Simulation summary

the reaction SiCl3(NCO)(g) + e⁻ → SiCl3⁺(g) + NCO⁻(g) + e⁻ was studied in PBE0-D3(BJ)//ωB97X-D3(BJ) (remark: not checked against measurements), where its 0 K thermochemical limit for the reaction equals 9.48 eV.
the gas-phase dissociative electron attachment e⁻ + Mo(NtBu)2Cl → Mo(NtBu)Cl⁻ + NtBu was studied in ωB97M-V//ωB97X-D3(BJ) (remark: not checked against measurements; far from the other functionals), where its 0 K thermochemical limit for the reaction equals 2.93 eV.
the gas-phase dissociative ionization e⁻ + Si(allyl)Cl3 → SiCl3 + allyl⁺ + 2 e⁻ was studied in B2GP-PLYP-D3(BJ)//ωB97X-D3(BJ) (remark: not checked against measurements), where its 0 K thermochemical limit for the reaction equals 11.26 eV.
the gas-phase reaction e + MoH2Cl2 → MoH2Cl + Cl⁺ + 2e was studied in B2GP-PLYP-D3(BJ)//ωB97X-D3(BJ) (remark: not checked against measurements), where its 0 K thermochemical limit for the reaction equals 16.92 eV.
Within ωB97M-V//ωB97X-D3(BJ), the gas-phase dissociative electron attachment e⁻ + RhCp(SMe2) → Rh(SMe2) + Cp⁻ (remark: not checked against measurements; a ground state's spin is unsure) is found to have a 0 K thermochemical limit for the reaction of 1.29 eV.
Within CCSD(T)//ωB97X-D3(BJ), the gas-phase dissociative ionization e⁻ + GaMe2(SH) → GaMe(SH)⁺ + CH3 + 2 e⁻ (remark: not checked against measurements) is found to have a 0 K thermochemical limit for the reaction of 9.85 eV.
Within PBE0-D3(BJ)//ωB97X-D3(BJ), the gas-phase dissociative ionization e⁻ + Ir(O2CH)3 → Ir(O2CH)2 + O2CH⁺ (rearranged) + 2 e⁻ (remark: not checked against measurements) is found to have a 0 K thermochemical limit for the reaction of 10.92 eV.
the gas-phase dissociative electron attachment e⁻ + 1-C4H8 → allyl⁻ + CH3 (parent molecule: 1-butene, allyl: allyl radical) was studied in B2GP-PLYP-D3(BJ)//ωB97X-D3(BJ) (remark: not checked against measurements), where its 0 K thermochemical limit for the reaction equals 2.62 eV.
the electron-induced dipolar dissociation of gaseous CHBr3 into H⁻ and CBr3⁺ was studied in r²SCAN-D4//ωB97X-D3(BJ) (remark: not checked against measurements), where its 0 K thermochemical limit for the reaction equals 10.83 eV.
Within r²SCAN-D4//ωB97X-D3(BJ), the gas-phase reaction e + (MgBr2)2 → e + MgBr2⁺ + MgBr2⁻ (remark: not checked against measurements) is found to have a 0 K thermochemical limit for the reaction of 10.58 eV.
the gas-phase ion-pair formation e⁻ + AlCl(OMe) → AlCl⁻ + OCH3⁺ (rearranged) + e⁻ was studied in B2GP-PLYP-D3(BJ)//ωB97X-D3(BJ) (remark: not checked against measurements), where its 0 K thermochemical limit for the reaction equals 9.95 eV.
the gas-phase dissociative electron attachment e⁻ + SiCpF3 → SiCpF2⁻ (rearranged) + F was studied in PBE0-D3(BJ)//ωB97X-D3(BJ) (remark: not checked against measurements), where its 0 K thermochemical limit for the reaction equals 4.57 eV.